Calculated properties

When Sc<sub>2</sub>NiAl [P4/mmm] is calculated with mBEEF, the density of states within about 0.2 eV of the Fermi energy is 0.557 states/eV per atom and the ⟨v<sub>F</sub>⟩ is 3.923 10⁵ m/s.

When the (110) facet of Hf<sub>2</sub>FeCu [P4/mmm] (6.6 Å thick film) is calculated with HSE12 (remark: doubtful), the density of states within about 0.2 eV of the Fermi energy is 0.489 states/eV per atom.

When the (001) facet of NbW<sub>3</sub>Mo<sub>2</sub> [Imma] (9.0 Å thick film) is calculated with r2SCAN, the density of states within about 0.2 eV of the Fermi energy is 0.635 states/eV per atom.

We ran r2SCAN on ZrTi4Fe5 [P4/mmm] and found that its density of states within about 0.2 eV of the Fermi energy is 0.247 states/eV per atom.